Calculated properties

gas-phase dissociative ionization e⁻ + GaMe(NCO) → GaMe + NCO⁺ + 2 e⁻ by B2GP-PLYP-D3(BJ)//ωB97X-D3(BJ) (remark: not checked against measurements) → thermodynamic threshold energy at 0 K 14.75 eV
gas-phase dissociative electron attachment e⁻ + AlMe3(PH3) → AlMe2(PH3) + CH3⁻ by PBE0-D3(BJ)//ωB97X-D3(BJ) (remark: not checked against measurements) → thermodynamic threshold energy at 0 K 3.42 eV
neutral loss of OH on electron ionization of gaseous InH₂(OH) (products: InH₂⁺ + OH + 2 e⁻) by ωB97M-V//ωB97X-D3(BJ) (remark: not checked against measurements) → thermodynamic threshold energy at 0 K 10.59 eV
gas-phase ion-pair formation e⁻ + Mo(NtBu)2Me → Mo(NtBu)2⁺ + CH3⁻ + e⁻ by B2GP-PLYP-D3(BJ)//ωB97X-D3(BJ) (remark: not checked against measurements; spin-contaminated) → thermodynamic threshold energy at 0 K 9.56 eV
the gas-phase ion-pair formation e⁻ + HN3 → NNN⁺ + H⁻ + e⁻, parent molecule: hydrazoic acid by r2SCAN-D4//ωB97X-D3(BJ) (remark: not checked against measurements) → thermodynamic threshold energy at 0 K 13.98 eV
H atom elimination from IrH₃ upon gas-phase electron capture to leave the IrH₂⁻ anion by CCSD(T)//ωB97X-D3(BJ) (remark: not checked against measurements; a ground state's spin is unsure) → thermodynamic threshold energy at 0 K 2.15 eV
the gas-phase dissociative electron attachment e⁻ + BMe2(NCO) → BMe2 + NCO⁻ by ωB97M-V//ωB97X-D3(BJ) (remark: not checked against measurements) → thermodynamic threshold energy at 0 K 2.41 eV
gas-phase dissociative ionization e⁻ + InEt → In⁺ + C2H5 + 2 e⁻ by B2GP-PLYP-D3(BJ)//ωB97X-D3(BJ) (remark: not checked against measurements) → thermodynamic threshold energy at 0 K 7.67 eV
formation of the MoO⁺/F⁻ ion pair in electron collisions with free MoOF molecules by B2GP-PLYP-D3(BJ)//ωB97X-D3(BJ) (remark: not checked against measurements; a ground state's spin is unsure) → thermodynamic threshold energy at 0 K 10.08 eV
the gas-phase ion-pair formation e⁻ + WCl5(OiPr) → WCl4(OiPr)⁺ + Cl⁻ + e⁻ by r2SCAN-D4//ωB97X-D3(BJ) (remark: not checked against measurements) → thermodynamic threshold energy at 0 K 6.62 eV
electron-induced cleavage of a free BH₂(OH) molecule into neutral BH₂, the OH⁺ fragment ion and 2 outgoing electrons by ωB97M-V//ωB97X-D3(BJ) (remark: not checked against measurements) → thermodynamic threshold energy at 0 K 19.50 eV
gas-phase dissociative ionization e⁻ + SbCl2(OMe) → SbCl2⁺ + OCH3 + 2 e⁻ by PBE0-D3(BJ)//ωB97X-D3(BJ) (remark: not checked against measurements) → thermodynamic threshold energy at 0 K 11.26 eV
electron-induced cleavage of a free ZrH₃(SH) molecule into neutral ZrH₃, the SH⁺ fragment ion and 2 outgoing electrons by CCSD(T)//ωB97X-D3(BJ) (remark: not checked against measurements) → thermodynamic threshold energy at 0 K 14.40 eV
gas-phase dissociative ionization e⁻ + Si(vinyl)Cl2 → Si(vinyl)Cl + Cl⁺ + 2 e⁻ by B2GP-PLYP-D3(BJ)//ωB97X-D3(BJ) (remark: not checked against measurements) → thermodynamic threshold energy at 0 K 16.11 eV
the gas-phase dissociative electron attachment e⁻ + AlH2F → AlHF⁻ + H by PBE0-D3(BJ)//ωB97X-D3(BJ) (remark: not checked against measurements) → thermodynamic threshold energy at 0 K 2.14 eV
the gas-phase dissociative electron attachment e⁻ + PH2(NMe2) → PH(NMe2) + H⁻ by r2SCAN-D4//ωB97X-D3(BJ) (remark: not checked against measurements) → thermodynamic threshold energy at 0 K 2.30 eV
dissociative electron ionisation of an isolated TaOF₃ molecule into TaF₃⁺, atomic oxygen and 2 outgoing electrons by PBE0-D3(BJ)//ωB97X-D3(BJ) (remark: not checked against measurements) → thermodynamic threshold energy at 0 K 16.00 eV
gas-phase dissociative electron attachment e⁻ + InCl2(dmae) → InCl2⁻ + dmae, dmae: 2-dimethylaminoethoxo by PBE0-D3(BJ)//ωB97X-D3(BJ) (remark: not checked against measurements) → thermodynamic threshold energy at 0 K 0.49 eV
OH⁻ formation from gaseous ZrCl(OH)₂ by electron-induced ion-pair dissociation, leaving ZrCl(OH)⁺ by ωB97M-V//ωB97X-D3(BJ) (remark: not checked against measurements) → thermodynamic threshold energy at 0 K 10.65 eV
gas-phase dissociative electron attachment e⁻ + SiMe2(nPr) → SiMe(nPr) + CH3⁻ by ωB97M-V//ωB97X-D3(BJ) (remark: not checked against measurements) → thermodynamic threshold energy at 0 K 2.51 eV
the gas-phase ion-pair formation e⁻ + B(SiCl3)Cl2 → B(SiCl3)Cl⁺ + Cl⁻ + e⁻ by B2GP-PLYP-D3(BJ)//ωB97X-D3(BJ) (remark: not checked against measurements) → thermodynamic threshold energy at 0 K 8.74 eV
Al(CF₃)₂⁺ (rearranged structure) + CF₃⁻ ion-pair channel of electron collisions with Al(CF₃)₃ in the gas phase by B2GP-PLYP-D3(BJ)//ωB97X-D3(BJ) (remark: not checked against measurements) → thermodynamic threshold energy at 0 K 6.40 eV
the gas-phase dissociative ionization e⁻ + FeOBr → FeO + Br⁺ + 2 e⁻ by ωB97M-V//ωB97X-D3(BJ) (remark: not checked against measurements) → thermodynamic threshold energy at 0 K 15.01 eV
dissociative electron ionisation of an isolated WOCl₄(C₂H₄) molecule into WOCl₃(C₂H₄)⁺, atomic chlorine and 2 outgoing electrons by B2GP-PLYP-D3(BJ)//ωB97X-D3(BJ) (remark: not checked against measurements) → thermodynamic threshold energy at 0 K 10.55 eV
gas-phase dissociative electron attachment e⁻ + SiMe3(iBu) → SiMe3 + iBu⁻ by r2SCAN-D4//ωB97X-D3(BJ) (remark: not checked against measurements) → thermodynamic threshold energy at 0 K 3.52 eV
gas-phase dissociative ionization e⁻ + ZnMe(SiH3) → Zn(SiH3)⁺ + CH3 + 2 e⁻ by B2GP-PLYP-D3(BJ)//ωB97X-D3(BJ) (remark: not checked against measurements) → thermodynamic threshold energy at 0 K 9.73 eV
gas-phase dissociative ionization e⁻ + CuCp(CNMe) → Cu(CNMe)⁺ + Cp + 2 e⁻, CNMe: methyl isocyanide by r2SCAN-D4//ωB97X-D3(BJ) (remark: not checked against measurements) → thermodynamic threshold energy at 0 K 9.61 eV
Br atom elimination from SiH₂FBr upon gas-phase electron capture to leave the SiH₂F⁻ anion by r2SCAN-D4//ωB97X-D3(BJ) (remark: not checked against measurements) → thermodynamic threshold energy at 0 K 2.76 eV
NCO⁻ formation from gaseous SiCl₃(NCO) by electron-induced ion-pair dissociation, leaving SiCl₃⁺ by ωB97M-V//ωB97X-D3(BJ) (remark: not checked against measurements) → thermodynamic threshold energy at 0 K 9.38 eV
gas-phase dissociative electron attachment e⁻ + LuMe2 → LuMe + CH3⁻ by ωB97M-V//ωB97X-D3(BJ) (remark: not checked against measurements) → thermodynamic threshold energy at 0 K 2.00 eV
F atom elimination from SbFCl upon gas-phase electron capture to leave the SbCl⁻ anion by CCSD(T)//ωB97X-D3(BJ) (remark: not checked against measurements) → thermodynamic threshold energy at 0 K 2.84 eV
gas-phase dissociative ionization e⁻ + GeEtCl2 → GeEtCl + Cl⁺ + 2 e⁻ by r2SCAN-D4//ωB97X-D3(BJ) (remark: not checked against measurements) → thermodynamic threshold energy at 0 K 15.94 eV